First-principles data

DFT-r2SCAN run on a-InGaZnO4 (low density, 5.53 g/cc), O atom (neighbours Ga at 1.85 Å (which has 4 O), Ga at 1.86 Å (4 O), In at 2.21 Å (5 O); 2.96 Å from the defect) at an O vacancy holding one H (charge +1; as H on metal; the missing O was bonded to 2 In and 1 Ga; nearest metals Ga at 2.0 Å, In at 2.1 Å, In at 2.7 Å, Ga at 3.0 Å and Zn at 3.3 Å) (remark: not checked against measurements; a learned potential made the glass; without the cell's charged background, about 0.2 eV higher per unit of positive charge; with the core hole its sign may differ) finished: initial-state ΔBE(O 1s) vs. the O mean in the defect-free film = 0.20 eV, defect-induced initial-state shift in the O 1s binding energy of the same atom = 0.46 eV